Q: What does r2SCAN meta-GGA give for orthorhombic BaSr2Al2Sn2 (Immm)?
A: The stiffness matrix element C11 is 91.1 GPa, the stiffness matrix element C12 is 14.8 GPa, the stiffness matrix element C13 is 19.1 GPa, the stiffness matrix element C22 is 66.2 GPa, the stiffness matrix element C23 is 20.4 GPa and the stiffness matrix element C33 is 81.5 GPa.

Q: What does r2SCAN meta-GGA give for orthorhombic Sc2Pt5Zn (Pbam)?
A: The interband part of Im ε(ω) at a photon energy of 3 eV is 19 and the interband part of Im ε(ω) at a photon energy of 5 eV is 9.1.

Q: What does r2SCAN meta-GGA give for orthorhombic Cr2CoRu (Pmmm)?
A: The formation energy from the elements is 0.16 eV/atom.

Q: What does r2SCAN meta-GGA give for TaMnSi (Pnma)?
A: The average Bader volume per Ta atom is 14.4 Å^3, the average Bader volume per Mn atom is 11.7 Å^3 and the average Bader volume per Si atom is 15.6 Å^3.

Task: estimate the HSE06 hybrid DFT result for Gd2MgTiO6 (P21/c).
Answer: calculated band-gap energy 5.01 eV

Task: estimate the r2SCAN meta-GGA result for La2Cu3In (Fmmm).
Answer: volume-normalized absorption cross section of a small nanosphere in water (400–700 nm) 28 μm²/μm³ and volume-normalized absorption cross section of a small nanosphere in water (700–1350 nm) 4.7 μm²/μm³

Q: What does r2SCAN meta-GGA give for monoclinic Mg4In7Bi (C2/m)?
A: The stiffness matrix element C44 is 16.0 GPa, the stiffness matrix element C55 is 10.2 GPa, the stiffness matrix element C66 is 4.4 GPa, the stiffness matrix element C15 is 7.3 GPa, the stiffness matrix element C25 is -0.4 GPa and the stiffness matrix element C35 is 4.0 GPa.

Q: What does r2SCAN+U give for monoclinic NpO(SO4) (C2/c)?
A: The maximum sphere-projected spin moment is 2.50 Bohr magnetons, the mean spin splitting ⟨ΔE_s⟩ of the filled bands (topmost 1 eV) is 0.034 eV, the average spin splitting in the lowest 1 eV of unoccupied states is 0.022 eV and the E(best non-AM order) − E(best AM order) is 0.1 meV per magnetic atom.

Q: What does r2SCAN+U give for tetragonal FeSnRuO6 (P4_2nm)?
A: The stiffness matrix element C11 is 251 GPa, the stiffness matrix element C12 is 188 GPa, the stiffness matrix element C13 is 154 GPa, the stiffness matrix element C33 is 437 GPa, the stiffness matrix element C44 is 102 GPa and the stiffness matrix element C66 is 193 GPa.

Q: What does r2SCAN meta-GGA give for orthorhombic NiCu3 (Pmmm)?
A: The Cu–Cu nearest-neighbor distance is 2.48 Å and the shortest Ni–Cu bond length is 2.49 Å.

Q: What does r2SCAN meta-GGA give for tetragonal Ba2AuZn3Sn4 (P-4m2)?
A: The density of states at the Fermi energy is 0.28 per eV per atom.

Q: What does r2SCAN meta-GGA give for SrCa2LaPd (P4/mmm)?
A: The strontium 4d density of states at the Fermi energy per eV per strontium atom is 0.63, the calcium 3d density of states at the Fermi energy per eV per calcium atom is 0.31, the lanthanum 5d density of states at the Fermi energy per eV per lanthanum atom is 0.84, the lanthanum 4f density of states at the Fermi energy per eV per lanthanum atom is 0.085 and the palladium 4d density of states at the Fermi energy per eV per palladium atom is 0.058.

Q: What does r2SCAN meta-GGA give for tetragonal LaCoSiN (P4/nmm)?
A: The bare intraband plasma frequency ħω_p is 3.41 eV, the lowest principal unscreened plasma frequency is 3.33 eV, the first (lowest) plasmon energy is 14.54 eV, the percentage of solar radiation absorbed by an opaque slab is 62 %, the T_lum (film thickness 10 nm) is 44 % and the width of the energy range where the principal components of Re ε differ in sign is 0.00 eV.

Task: estimate the r2SCAN meta-GGA result for monoclinic Ca6Fe2Sn7 (C2/m).
Answer: maximum sphere-projected spin moment 2.88 Bohr magnetons

Task: estimate the r2SCAN meta-GGA result for Na3Cu2SbO6 (C2/m).
Answer: formation energy from the elements -1.46 eV/atom

Task: estimate the HSE06 hybrid DFT result for CoAs2O4 (P42/m).
Answer: calculated band-gap energy 3.79 eV

Q: What does r2SCAN meta-GGA give for rhombohedral Zr2N (R-3m)?
A: The shortest Zr–N bond length is 2.26 Å.

Q: What does r2SCAN meta-GGA give for cubic MgFe4P12 (Im-3)?
A: The ħω_p is 1.55 eV, the Fermi velocity v_F (rms) is 1.88 ×10⁵ m/s, the ρλ is 45.5 ×10⁻¹⁶ Ω m² and the transport spin polarization P_t is -4 %.

Q: What does r2SCAN+rVV10 shifted to the HSE06 gap give for monoclinic BiI2Cl (C2/m)?
A: The lowest photon energy with direct absorption coefficient α_dir ≥ 1 μm⁻¹ is 3.30 eV, the calculated absorption onset relative to the band gap is 0.44 eV, the lowest photon energy with direct absorption coefficient α_dir ≥ 10 μm⁻¹ is 3.52 eV, the 589 nm absorption coefficient due to k-conserving transitions is 0.00 per μm and the η_max of an ideal 0.5 μm thick solar cell (direct transitions only) is 2.6 %.

Task: estimate the r2SCAN meta-GGA result for YbMgSn (P-62m).
Answer: atomic volume 25.8 Å³ per atom

Q: What does r2SCAN meta-GGA give for CsRuIrAs2 (I-4m2)?
A: The D(E_F) with spin-orbit interaction is 0.24 per eV per atom.

Q: What does r2SCAN+rVV10 give for rhombohedral AuSn2Te (R3m)?
A: The ħω_p is 6.07 eV, the Fermi velocity v_F (rms) is 9.89 ×10⁵ m/s, the ρλ is 13.8 ×10⁻¹⁶ Ω m², the lowest plasma frequency ω_p is 5.91 eV, the maximum plasma energy ħω_p is 6.39 eV and the resistivity × MFP along the best axis is 12.9 ×10⁻¹⁶ Ω m².

Task: estimate the r2SCAN meta-GGA result for tetragonal Ti4FeIr (P4/mmm).
Answer: net magnetization 0.04 μ_B/atom

Task: estimate the r2SCAN meta-GGA result for tetragonal ZrCuSn2 (P4/nmm).
Answer: zirconium 4d density of states at the Fermi energy per eV per zirconium atom 1.07, copper 3d density of states at the Fermi energy per eV per copper atom 0.12, tin 5s density of states at the Fermi energy per eV per tin atom 0.033 and tin 5p density of states at the Fermi energy per eV per tin atom 0.27

Task: estimate the r2SCAN meta-GGA result for tetragonal BaRhAl4Si2 (P4/mmm).
Answer: average Bader volume per Ba atom 23.8 Å^3, average Bader volume per Rh atom 37.0 Å^3, average Bader volume per Al atom 8.8 Å^3 and average Bader volume per Si atom 28.2 Å^3

Q: What does r2SCAN meta-GGA give for VZn3 (P4/mmm)?
A: The vanadium 3d density of states at the Fermi energy per eV per vanadium atom is 1.06 and the zinc 3d density of states at the Fermi energy per eV per zinc atom is 0.011.

Task: estimate the r2SCAN meta-GGA result for tetragonal Ti4CoNi (P4/mcc).
Answer: magnitude of the Co quadrupole coupling constant 43.7 MHz, highest-frequency Co NQR line 9.37 MHz and V_zz(Ni) 0.04 ×10²¹ V/m²

Task: estimate the r2SCAN meta-GGA result for Fe5SiB2 (I4/mcm).
Answer: elastic shear modulus 126 GPa, E 314 GPa, Poisson ratio (ν) 0.24, density 6.91 g/cc, bulk modulus under hydrostatic loading 204 GPa and universal elastic anisotropy (A_U) 0.22

Q: What does r2SCAN meta-GGA give for monoclinic Ag5Sc2F12 (C2/m) (remark: elastically unstable)?
A: The stiffness matrix element C11 is 92.1 GPa, the stiffness matrix element C12 is 49.7 GPa, the stiffness matrix element C13 is 50.6 GPa, the stiffness matrix element C22 is 88.9 GPa, the stiffness matrix element C23 is 26.9 GPa and the stiffness matrix element C33 is 101 GPa.

Q: What does r2SCAN+rVV10 give for tetragonal AgV2Te4 (I4_1/amd) (remark: metallic, and in good metals electrons carry most of the heat)?
A: The bulk-to-shear modulus ratio is 5.41, the v_l is 3.37 km s⁻¹, the shear wave velocity is 1.30 km s⁻¹, the average sound speed v_avg is 1.47 km s⁻¹, the Debye temperature (Θ_D) is 146 K and the theoretical minimum κ_L is 0.37 W m-1 K-1.

Q: What does r2SCAN meta-GGA give for hexagonal LaNi3PdB (P6/mmm)?
A: The bare intraband plasma frequency ħω_p is 3.55 eV, the lowest principal unscreened plasma frequency is 2.50 eV, the first (lowest) plasmon energy is 19.97 eV, the percentage of solar radiation absorbed by an opaque slab is 42 %, the T_lum (film thickness 10 nm) is 19 % and the width of the energy range where the principal components of Re ε differ in sign is 0.00 eV.

Task: estimate the r2SCAN+rVV10 result for monoclinic TaTe3 (P2_1/m).
Answer: density of states at the Fermi energy 0.19 per eV per atom